Simulation summary

Within rev-vdW-DF2, an ordered monolayer of the alkene C13H26O (Ge-H* + R-CH=CH2 → Ge-CH2CH2R*, R = 11-hydroxyundecyl) on H-terminated Ge(100)-(2×1) (one H per dimer atom) (packing density 3.13 molecules/nm², 1 per supercell) is found to have a number of gauche bonds in the tails of 0 per cell, a mean number of bonds to the surface of 1 per molecule and a bond length from the molecule's C to the surface's Ge of 2.01 Å.
Within r²SCAN+rVV10, one Cd atom on free-standing monolayer 1H-MoSe2 with two neighbouring empty Se columns (remark: not checked against measurements) is found to have a barrier to pass through the sheet from where it lands of 0.95 eV.
Within rev-vdW-DF2, AcOH/Nb(110) (clean surface) (coverage 0.81 per nm², reacted: split into C2H3O (on Nb) and OH (on Nb), 1 C-O bond opened) (remark: the same calculation in r2SCAN+rVV10 missed its lab check; other products may be lower) is found to have a reactive adsorption energy from the gas (negative if exothermic) of -3.93 eV.
Within PBEsol (partly with r²SCAN force constants) + T-matrix and Boltzmann transport, the point defect H_N in boron nitride (space group F-43m, No. 216) (neutral, H relaxed off-center) (remark: the same calculation in r2SCAN missed its lab check; from a small supercell, whose images affect the defect strongly; rough, as a distortion around the defect is nearly unstable) is found to have a threshold defect concentration (lowering the lattice thermal conductivity at 300 K by 10%) of 2e+18 cm⁻³ and a threshold defect concentration (lowering the lattice thermal conductivity at 300 K by 50%) of 3.3e+19 cm⁻³.
Within rev-vdW-DF2, the band of the symmetric Ru-C stretch of CH bonded to two C and Ru (mixed with the Ru-O stretch of OH bonded to Ru and Si; one mode per cell) at the reacting site before the step O-H* + O-Ru(C5H5)* → (O)2Ru* + CpH (earlier: RuCp2 binds at O-H and loses Cp as CpH) on OH-terminated amorphous SiO2 (4.1 OH nm⁻²) (computational cell 1.5 nm² in area) (remark: such values missed their lab check in r2SCAN+rVV10; one small patch, and a learned potential made the glass; less sure, as it couples to atoms that were held) is found to have a harmonic wavenumber of 397 cm-1.
Within r²SCAN molecular dynamics, one impact of a neutral 25 eV H atom on Cl/Si(100) at a coverage of 10.2 atoms/nm² (starting from the clean p(2×2) buckled-dimer surface) (incident along the surface normal, aim point 0.1 Å from the topmost Si, trajectory 1.85 Å from Cl (1.0 Å above the top) and 0.10 Å from a top Si, T = 0 K, depth measured down from the topmost host atom (negative above)) (remark: the pseudopotentials make the closest collision's repulsion too low; one trajectory, not a mean) is found to have a kinetic energy of the projectile (at 0.1 fs) of 25.03 eV, a kinetic energy of the projectile (at 1 fs) of 24.96 eV, a kinetic energy of the projectile (at 2 fs) of 24.63 eV, a kinetic energy of the projectile (at 2.9 fs) of 23.90 eV, a kinetic energy of the projectile (at 3.9 fs) of 14.45 eV and a kinetic energy of the projectile (at 4.6 fs) of 0.87 eV.
The recoil ejection of Mo from the surface of monolayer of MoS2, then modified (S replaced by 2 O: 5.7 per nm²) (out-of-plane outward kick to Mo, surface bonds 3 Mo-S and 3 Mo-O, 3.67 Å below the highest atom, 1.40 nm² cell, T 0 K) was studied in r²SCAN molecular dynamics (remark: not checked against measurements; it probably has to squeeze past another atom; from the kinematics of one elastic head-on hit from behind, so not a sputtering threshold), where its minimum He ion energy to give the threshold recoil equals 104 eV, its minimum Ne ion energy to give the threshold recoil equals 27.8 eV, its minimum Ar ion energy to give the threshold recoil equals 19.2 eV, its minimum Kr ion energy to give the threshold recoil equals 16.0 eV, its minimum Xe ion energy to give the threshold recoil equals 16.3 eV and its minimum electron energy to give the threshold recoil equals 476 keV.
The point defect Pt_Si in 4H-silicon carbide (4H polytype, charge -2, spin 1, on the hexagonal site of Si, about C3v symmetry, nucleus: C with 4 Si at 1.86 to 1.90 Å, 4.78 Å from the atom with the most spin, mean of 3 alike) was studied in hybrid DFT (HSE06) (remark: the ground state is unsure), where its principal ¹³C hyperfine value (smallest in size) equals 1.58 MHz, its principal ¹³C hyperfine value (middle in size) equals 1.60 MHz, its principal ¹³C hyperfine value (largest in size) equals 2.43 MHz and its core-polarization part of the isotropic ¹³C hyperfine coupling equals -0.12 MHz.